DFT results

Within DD-PBE0 on HSE06 geometries, Nb incorporated on the Hf sublattice adjacent to C incorporated on the O sublattice in monoclinic hafnium(IV) oxide (space group P21/c) (charge +2, spin 1/2, on the O site with 3 Hf at a mean 2.08 Å, about C1 symmetry, nucleus: O with 1 Nb at 1.99 Å and 2 Hf at 2.12 to 2.20 Å, 2.59 Å from the atom with the most spin) is found to have an isotropic ¹⁷O hyperfine coupling a of -12.5 MHz, an axial ¹⁷O hyperfine coupling b (A∥ = a + 2b) of -10.2 MHz, a quadrupole coupling eQVzz/h of ¹⁷O of -1.93 MHz and a net spin on the atom (in its Voronoi cell) of 0.066 electrons.